| Crystal | Symmetry | System | Method | Displacement of O off the lattice site (the lower of its 2 distinct values) [Å] | Displacement of O off the lattice site (the higher of its 2 distinct values) [Å] |
|---|---|---|---|---|---|
| cubic Ir | Fm-3m | O_Ir–O_Ir pair (both O atoms off-center), 108-site supercell, 2.41 Å apart, on lattice sites 2.72 Å apart, sharing no host neighbours, one O beside 2 Ir, one O beside 3 Ir | r²SCAN | 1.21 | 1.45 |